Calculated properties

GaBNAs (#187) by HSE06@PBE → calculated energy gap 1.03 eV
α-PbO2-type tin dioxide (#60), (001) slab, 10.5 Å thick by HSE06@PBE → IP 8.57 eV [experiment: SnO2 (P42/mnm): ionisation energy = 8.6 eV]
SnGe2Si5 (#156), Sb at the Ge position (next to 1 Ge and 3 Si), 1 of 8 replaced by PBEsol → DOS near EF (about ±0.4 eV) 0.177 states/eV per atom
In4As3Sb (Pmm2) by PET-MAD-S 1.6 (machine-learned potential) → V/N 29.9 Å³/atom